compound  space group  theory  bulk modulus [GPa]
NiMo₇  P4/mmm  MACE-MPA-0 (machine-learned potential)  264